First-principles data

PBEsol predicts that BeNaP (P4/nmm) has a bulk modulus B of 54 GPa.